DFT results

## Ga2Mg3Rh (space group Immm, no. 71), -1% uniaxial strain along [100]
PBEsol results
remark: without LO-TO splitting
highest zone-center phonon: 301 cm-1

## HfPt4Sb4Ti2 (space group I-42m, no. 121)
PBEsol results
remark: doubtful
mean electronic relative permittivity: 18.82
mean lattice thermal conductivity at 300 K: 9.974 W/(m K)
lattice thermal conductivity across the c axis at 300 K: 9.931 W/(m K)
lattice thermal conductivity along the c axis at 300 K: 10.06 W/(m K)
mean lattice thermal conductivity at 300 K with a single isotope of each element: 10.05 W/(m K)
long-wavelength refractive index (mean over directions): 4.339